Computed values

With G0W0@ωB97X-D3(BJ)//ωB97X-D3(BJ), we obtain for gaseous Sn(nBu)Cl2 (name: butyldichlorotin) (remark: not checked against measurements) a binding energy of occupied level 13 counted down from the HOMO, degenerate levels counted once of 14.2 eV, a binding energy of occupied level 14 counted down from the HOMO, degenerate levels counted once of 15.5 eV, a binding energy of occupied level 15 counted down from the HOMO, degenerate levels counted once of 16.0 eV, a binding energy of occupied level 16 counted down from the HOMO, degenerate levels counted once of 16.2 eV, a binding energy of occupied level 17 counted down from the HOMO, degenerate levels counted once of 16.3 eV and a binding energy of occupied level 18 counted down from the HOMO, degenerate levels counted once of 19.2 eV.
With G0W0@ωB97X-D3(BJ)//ωB97X-D3(BJ), we obtain for gaseous MoO2(OEt) (name: ethoxodioxomolybdenum) (remark: not checked against measurements) a binding energy of occupied level 13 counted down from the HOMO, degenerate levels counted once of 16.9 eV, a binding energy of occupied level 14 counted down from the HOMO, degenerate levels counted once of 21.2 eV, a binding energy of occupied level 15 counted down from the HOMO, degenerate levels counted once of 24.7 eV, a binding energy of occupied level 16 counted down from the HOMO, degenerate levels counted once of 27.9 eV and a binding energy of occupied level 17 counted down from the HOMO, degenerate levels counted once of 31.3 eV.
With G0W0@ωB97X-D3(BJ)//ωB97X-D3(BJ), we obtain for gaseous ZrCl3(StBu) (name: (tert-butanethiolato)trichlorozirconium) (remark: not checked against measurements) a binding energy of occupied level 13 counted down from the HOMO, degenerate levels counted once of 15.8 eV, a binding energy of occupied level 14 counted down from the HOMO, degenerate levels counted once of 16.0 eV, a binding energy of occupied level 15 counted down from the HOMO, degenerate levels counted once of 18.3 eV, a binding energy of occupied level 16 counted down from the HOMO, degenerate levels counted once of 21.6 eV, a binding energy of occupied level 17 counted down from the HOMO, degenerate levels counted once of 22.9 eV and a binding energy of occupied level 18 counted down from the HOMO, degenerate levels counted once of 24.4 eV.
With G0W0@ωB97X-D3(BJ)//ωB97X-D3(BJ), we obtain for gaseous PtCp(OH) (name: (cyclopentadienyl)(hydroxo)platinum) (remark: not checked against measurements) a binding energy of occupied level 13 counted down from the HOMO, degenerate levels counted once of 18.1 eV, a binding energy of occupied level 14 counted down from the HOMO, degenerate levels counted once of 18.6 eV, a binding energy of occupied level 15 counted down from the HOMO, degenerate levels counted once of 22.7 eV, a binding energy of occupied level 16 counted down from the HOMO, degenerate levels counted once of 23.5 eV, a binding energy of occupied level 17 counted down from the HOMO, degenerate levels counted once of 27.5 eV and a binding energy of occupied level 18 counted down from the HOMO, degenerate levels counted once of 29.2 eV.
Calculations on gaseous Ru(CO)(PF3) (name: carbonyl(trifluorophosphine)ruthenium) with G0W0@ωB97X-D3(BJ)//ωB97X-D3(BJ) (remark: not checked against measurements; a ground state's spin is unsure) yield a binding energy of occupied level 13 counted down from the HOMO, degenerate levels counted once of 33.9 eV, a binding energy of occupied level 14 counted down from the HOMO, degenerate levels counted once of 37.8 eV and a binding energy of occupied level 15 counted down from the HOMO, degenerate levels counted once of 39.3 eV.
With G0W0@ωB97X-D3(BJ)//ωB97X-D3(BJ), we obtain for gaseous MoF5Cl (name: chloropentafluoromolybdenum) (remark: not checked against measurements) a binding energy of occupied level 13 counted down from the HOMO, degenerate levels counted once of 37.7 eV.
Calculations on gaseous HfCl3(hmds) (name: (bis(trimethylsilyl)amido)trichlorohafnium) with G0W0@ωB97X-D3(BJ)//ωB97X-D3(BJ) (remark: not checked against measurements) yield a binding energy of occupied level 13 counted down from the HOMO, degenerate levels counted once of 13.6 eV, a binding energy of occupied level 14 counted down from the HOMO, degenerate levels counted once of 14.0 eV, a binding energy of occupied level 15 counted down from the HOMO, degenerate levels counted once of 14.4 eV, a binding energy of occupied level 16 counted down from the HOMO, degenerate levels counted once of 14.9 eV, a binding energy of occupied level 17 counted down from the HOMO, degenerate levels counted once of 15.1 eV and a binding energy of occupied level 18 counted down from the HOMO, degenerate levels counted once of 15.6 eV.
Calculations on gaseous RhCl(NH2) (name: amidochlororhodium) with G0W0@ωB97X-D3(BJ)//ωB97X-D3(BJ) (remark: not checked against measurements; a ground state's spin is unsure) yield a binding energy of occupied level 13 counted down from the HOMO, degenerate levels counted once of 12.8 eV, a binding energy of occupied level 14 counted down from the HOMO, degenerate levels counted once of 14.9 eV, a binding energy of occupied level 15 counted down from the HOMO, degenerate levels counted once of 15.2 eV, a binding energy of occupied level 16 counted down from the HOMO, degenerate levels counted once of 17.2 eV, a binding energy of occupied level 17 counted down from the HOMO, degenerate levels counted once of 23.7 eV and a binding energy of occupied level 18 counted down from the HOMO, degenerate levels counted once of 27.0 eV.
Calculations on gaseous RhCp(py) (name: (cyclopentadienyl)(pyridine)rhodium) with G0W0@ωB97X-D3(BJ)//ωB97X-D3(BJ) (remark: not checked against measurements) yield a binding energy of occupied level 13 counted down from the HOMO, degenerate levels counted once of 14.2 eV, a binding energy of occupied level 14 counted down from the HOMO, degenerate levels counted once of 15.2 eV, a binding energy of occupied level 15 counted down from the HOMO, degenerate levels counted once of 16.3 eV, a binding energy of occupied level 16 counted down from the HOMO, degenerate levels counted once of 17.3 eV, a binding energy of occupied level 17 counted down from the HOMO, degenerate levels counted once of 17.7 eV and a binding energy of occupied level 18 counted down from the HOMO, degenerate levels counted once of 18.1 eV.
Calculations on gaseous Co(EtCp)(OH) (name: (ethylcyclopentadienyl)(hydroxo)cobalt) with G0W0@ωB97X-D3(BJ)//ωB97X-D3(BJ) (remark: not checked against measurements) yield a binding energy of occupied level 13 counted down from the HOMO, degenerate levels counted once of 12.4 eV, a binding energy of occupied level 14 counted down from the HOMO, degenerate levels counted once of 12.4 eV, a binding energy of occupied level 15 counted down from the HOMO, degenerate levels counted once of 12.7 eV, a binding energy of occupied level 16 counted down from the HOMO, degenerate levels counted once of 13.0 eV, a binding energy of occupied level 17 counted down from the HOMO, degenerate levels counted once of 13.0 eV and a binding energy of occupied level 18 counted down from the HOMO, degenerate levels counted once of 13.0 eV.
Calculations on gaseous RhCp(vtms) (name: (cyclopentadienyl)(vinyltrimethylsilane)rhodium) with G0W0@ωB97X-D3(BJ)//ωB97X-D3(BJ) (remark: not checked against measurements) yield a binding energy of occupied level 13 counted down from the HOMO, degenerate levels counted once of 13.8 eV, a binding energy of occupied level 14 counted down from the HOMO, degenerate levels counted once of 13.8 eV, a binding energy of occupied level 15 counted down from the HOMO, degenerate levels counted once of 14.1 eV, a binding energy of occupied level 16 counted down from the HOMO, degenerate levels counted once of 14.3 eV, a binding energy of occupied level 17 counted down from the HOMO, degenerate levels counted once of 14.9 eV and a binding energy of occupied level 18 counted down from the HOMO, degenerate levels counted once of 15.9 eV.
Calculations on gaseous SF5 (name: sulfur pentafluoride) with G0W0@ωB97X-D3(BJ)//ωB97X-D3(BJ) (remark: not checked against measurements) yield a binding energy of occupied level 13 counted down from the HOMO, degenerate levels counted once of 39.1 eV.